DFT results

[r²SCAN+rVV10] a free-standing (100) film of 6 cation layers cut from monoclinic (P21/c) ZrO2, with 2 NH3 taken up on each face per 28 Å² cell (remark: not checked against measurements): CN_eff (cation layer 1 from the surface, two-face average) = 6.5, CN_eff (cation layer 2 from the surface, two-face average) = 6.75, CN_eff (cation layer 3 from the surface, two-face average) = 6.7
[r²SCAN+rVV10] slab model of the tetragonal Hf0.5Zr0.5O2 (001) surface (P42/nmc, free-standing, 6 cation layers), indexed with a = 3.6 Å, b = 3.6 Å, c = 5.2 Å, alternating Hf/Zr layers, no adsorbates (remark: not checked against measurements): CN_eff (cation layer 1 from the surface, two-face average) = 4.7, CN_eff (cation layer 2 from the surface, two-face average) = 5.8, CN_eff (cation layer 3 from the surface, two-face average) = 6.2
[r²SCAN+rVV10] a free-standing (011) film of 2 cation layers cut from polar orthorhombic (Pmn21) HfO2, indexed on a 3.4 × 5.1 × 3.8 Å cell, bare, faces named by its polarization as cut (remark: not checked against measurements; the film left that phase as it relaxed, and what it became depends on the search): layer-resolved ECoN, cation layer 1 from the positive (P+) polar surface = 5.8, layer-resolved ECoN, cation layer 2 from the positive (P+) polar surface = 5.8
[r²SCAN+rVV10] isolated Al2O3(001) slab of 6 cation layers built from the θ phase (C2/m), planes indexed in a 11.8 × 2.9 × 5.6 Å lattice, (2×1) surface mesh, loading of 2 HCl/34 Å² on each face (remark: not checked against measurements): CN_eff (cation layer 1 from the surface, two-face average) = 4.9, CN_eff (cation layer 2 from the surface, two-face average) = 4.9, CN_eff (cation layer 3 from the surface, two-face average) = 4.9